Simulation summary

Task: estimate the HSE06 result for F on O's site next to F on O's site in monoclinic ZrO2 (P21/c) (charge +1, spin 1/2, on the O site with 3 Zr at a mean 2.09 Å and the O site with 3 Zr at a mean 2.09 Å, about C1 symmetry, nucleus: Zr with 7 O at 2.07 to 2.30 Å, 3.33 Å from the atom with the most spin) (remark: not checked against measurements).
Answer: ⁹¹Zr nuclear quadrupole coupling constant (NQCC) -21.6 MHz and EFG asymmetry (V<sub>xx</sub> − V<sub>yy</sub>)/V<sub>zz</sub> 0.21

Task: estimate the DD-PBE0 on HSE06 geometries result for a defect pair of La on the Zr site and W on the Hf site in HfZrO<sub>4</sub> (HZO) (#7) (polar orthorhombic phase, Hf and Zr in alternate (001) planes, charge -3, spin 1, about C1 symmetry, nucleus: Zr with 7 O at 2.06 to 2.22 Å, 3.46 Å from the atom with the most spin) (remark: not checked against measurements).
Answer: ⁹¹Zr nuclear quadrupole coupling constant (NQCC) 24.4 MHz

Q: What does HSE06 give for a defect pair of Al on the Si site and Y on the Zr site in ZrSiO<sub>4</sub> (zirconium silicate) (#141) (charge -1, spin 1/2, about Cs symmetry, nucleus: Zr with 8 O at 2.11 to 2.28 Å, 2.28 Å from the atom with the most spin)?
A: The ⁹¹Zr nuclear quadrupole coupling constant (NQCC) is -16.6 MHz, the EFG asymmetry (V<sub>xx</sub> − V<sub>yy</sub>)/V<sub>zz</sub> is 0.39, the net unpaired spin inside the atomic Voronoi polyhedron is -0.012 electrons, the integrated s spin density inside the atomic PAW sphere is -0.002 electrons, the l = 1 component of the spin population in the atom's PAW sphere is -0.001 electrons and the d-orbital spin population in the atom's PAW sphere is -0.009 electrons.